DFT results

TlPbI₂Br (space group Pmmm, no. 47), at 0.5 GPa
functional: PET-OMAD-S (machine-learned potential)
volume: 39.3 Å³ per atom